First-principles data

DFT (r2SCAN) predicts that Ti6Co5Ir (Immm) (+2% uniaxial strain along [010], other dimensions held) has a magnetic moment per atom of 0.45 μB/atom.
hybrid DFT (HSE06) predicts that MgY2Pd3 (P4/mmm) (remark: without LO-TO splitting) has a maximum zone-center phonon frequency (no LO-TO splitting) of 255 1/cm.
MN15-L gives NiAgGa4 (P4/mmm) a density of electronic states g(E) within roughly 0.2 eV on either side of the Fermi level of 0.336 states/eV per atom.
DFT (r2SCAN) predicts that AuIn2 (Pnma) (+2% biaxial strain in the (010) plane, other dimensions held) has a density of electronic states g(E) within roughly 0.4 eV on either side of the Fermi level of 0.391 states/eV per atom, an energy difference ΔE with respect to the unstrained lattice of 7.728 meV per atom and a mean in-plane stress (negative in compression) of 2.613 GPa.
SevenNet-0 (machine-learned potential) gives TiGaBr6 (R-3) a formation energy from the elements of -1.05 eV per atom.
HSE06+D3 predicts that C4Cl4S3 (P-1) has a theoretical E_g of 3.22 eV.
hybrid DFT (HSE06) predicts that Cs4Se2TeS3 (Cc) (P1 order with 62% unlike pairs) has a ρ_calc of 3.855 g/cm³, an average distance from each atom to its closest neighbor of 2.797 Å, a lattice parameter a of 20.43 Å, a cell parameter along the b axis of 8.076 Å, a lattice constant c of 11.43 Å and a lattice parameter β (conventional cell) of 123.4 °.
DFT (PBEsol) gives ZrTiSn2Se2 (P4mm) (at 2 GPa) an atomic volume of 20.2 A^3/atom.
HSE06+D3 predicts that CdBiO2F (P21/m) has a ⟨d⟩ from the Bi site to its 4 NNs of 2.194 Å.
B3PW91 gives HgGaCl4 (P-1) (at 4 GPa) a theoretical minimum direct energy gap of 4.231 eV.
DFT (r2SCAN) predicts that Lu2RhCuGe4 (Amm2) has a density of electronic states g(E) within roughly 0.2 eV on either side of the Fermi level of 0.269 states/eV per atom.
MACE-MPA-0 (machine-learned potential) predicts that KLi2Ag3O6 (C2/m) has an atomic volume of 14.3 A^3/atom.
r2SCAN+D3(BJ) gives CAl4Br6O (R3m) (on the lattice of CAl4Cl6O) a m_e* of 0.88 m_0.
DFT (r2SCAN) predicts that MgHg3S2Se2 (R-3m) has a formation energy from the elements of -0.45 eV per atom.
PBEsol+SOC gives V2Pt3 (I4/mmm) a density of electronic states g(E) within roughly 0.2 eV on either side of the Fermi level of 0.707 states/eV per atom.
DFT (LDA) predicts that Mg5Zn2Se3Te4 (R3m) has a m_e* of 0.14 m_0.